- (101)-oriented SrBiO2Br surface [Cmcm, no. 63], SrBiO2Br termination above SrBiO2Br, from the bulk band edges: r2SCAN meta-GGA IP 5.17 eV
- (101)-oriented BaSr3Ti4O12 surface [P4/mmm, no. 123], O (out of SrO) termination above TiO (out of TiO2), O (out of SrO), TiO (out of TiO2) and BaO, from the bulk band edges: r2SCAN meta-GGA IP 6.62 eV
- (010)-oriented AgMgGaSe3 surface [Cm, no. 8], AgMgGaSe3 termination above AgMgGaSe3, from the bulk band edges: r2SCAN+rVV10 IP 5.34 eV
- (001)-oriented Zn2Si2SbAs3 surface [C2, no. 5], a half layer of Sb termination above Zn, from the bulk band edges: HSE06 hybrid DFT IP 4.83 eV
- La3CoAlS7 [P63], (10-10) surface, ending in S over LaS, from the bulk band edges: HSE06 hybrid DFT IP 6.12 eV
- SrAlNbO5 [C2/c], (110) surface, ending in Sr over O, from the bulk band edges: r2SCAN meta-GGA IP 4.33 eV
- ZnWO4 [P2/c], (010) surface, ending in 2 O over Zn, from the bulk band edges: HSE06 hybrid DFT IP 8.16 eV
- (010)-oriented Na2Zn(OH)4 surface [P2_1/c, no. 14], H termination above O, OH2, Na and OH, from the bulk band edges: r2SCAN meta-GGA IP 5.83 eV
- La2MgRuO6 [R-3], (10-11) surface, ending in Mg over O, from the bulk band edges: HSE06 hybrid DFT IP 3.02 eV
- (001)-oriented Pb2MoO5 surface [C2/m, no. 12], O termination above Mo, from the bulk band edges: HSE06 hybrid DFT IP 7.76 eV
- (10-1)-oriented DyP5 surface [P2_1/m, no. 11], 2 P termination above DyP2, from the bulk band edges: r2SCAN meta-GGA (remark: 4f levels left out) IP 5.61 eV
- (210)-oriented cubic CaTiO3 surface, CaO termination above TiO2, from the bulk band edges: HSE06 hybrid DFT IP 5.58 eV